First-principles data

ordered MgBe4Se4.25S0.75 (P-4m2); r2SCAN+rVV10; ρ 3.83 g/cc; signed distance to the hull of all other phases (positive above) 41 meV per atom; cohesive energy 4.17 eV per atom
GeTa2O6 (C2/c); r2SCAN; ρ 7.77 g/cc; signed distance to the hull of all other phases (positive above) 22 meV per atom; cohesive energy 6.78 eV per atom
Ba12Rh5Ag (C2/m); r2SCAN+rVV10; ρ 4.92 g/cc; signed distance to the hull of all other phases (positive above) 40 meV per atom; cohesive energy 3.44 eV per atom; total DOS at the Fermi energy 0.72 per eV per atom
Y5Si3 (P6_3/mcm); r2SCAN+rVV10; ρ 4.47 g/cc; signed distance to the hull of all other phases (positive above) -53 meV per atom; cohesive energy 5.32 eV per atom; total DOS at the Fermi energy 0.51 per eV per atom [experimental value: density 4.56 g/cm³ (X-ray)]
Fe3Ni2Pd6Si2 (I-43m); r2SCAN; ρ 9.49 g/cc; signed distance to the hull of all other phases (positive above) 104 meV per atom; cohesive energy 4.71 eV per atom; total DOS at the Fermi energy 0.40 per eV per atom
Co5Ga8 (I4_1/a); r2SCAN; ρ 8.13 g/cc; cohesive energy 3.65 eV per atom; total DOS at the Fermi energy 0.262 per eV per atom
Pd2AgZn (P4/mmm); r2SCAN; ρ 10.67 g/cc; signed distance to the hull of all other phases (positive above) -9 meV per atom; cohesive energy 3.51 eV per atom; total DOS at the Fermi energy 0.23 per eV per atom
InSn2Sb (I-42d); r2SCAN+rVV10; ρ 5.59 g/cc; signed distance to the hull of all other phases (positive above) 114 meV per atom; cohesive energy 3.08 eV per atom; total DOS at the Fermi energy 0.01 per eV per atom
BaMgSnBi (I4/mmm); r2SCAN+rVV10; ρ 6.08 g/cc; signed distance to the hull of all other phases (positive above) 104 meV per atom; cohesive energy 3.18 eV per atom; total DOS at the Fermi energy 0.30 per eV per atom
K11In(PO4)4 (P1); r2SCAN+rVV10; ρ 3.00 g/cc; signed distance to the hull of all other phases (positive above) 29 meV per atom; cohesive energy 4.63 eV per atom
AlV3O6F2 (Cm); r2SCAN+U; ρ 3.83 g/cc; signed distance to the hull of all other phases (positive above) 58 meV per atom; total DOS at the Fermi energy 0.10 per eV per atom
PbBi6O12 (P-1); r2SCAN; ρ 9.21 g/cc; signed distance to the hull of all other phases (positive above) 25 meV per atom; cohesive energy 3.83 eV per atom
ReAlSi (P4/nmm); r2SCAN+rVV10; ρ 9.94 g/cc; cohesive energy 6.04 eV per atom
NaMg4Ag3Sb4 (P-43m); r2SCAN+rVV10; ρ 5.64 g/cc; signed distance to the hull of all other phases (positive above) 67 meV per atom; cohesive energy 2.72 eV per atom
Nb3Mo (Fm-3m); r2SCAN; ρ 9.00 g/cc; signed distance to the hull of all other phases (positive above) 21 meV per atom; cohesive energy 6.26 eV per atom; total DOS at the Fermi energy 1.08 per eV per atom
Li2CaO (P3m1); r2SCAN; ρ 1.54 g/cc; signed distance to the hull of all other phases (positive above) 83 meV per atom; cohesive energy 3.55 eV per atom; total DOS at the Fermi energy 0.25 per eV per atom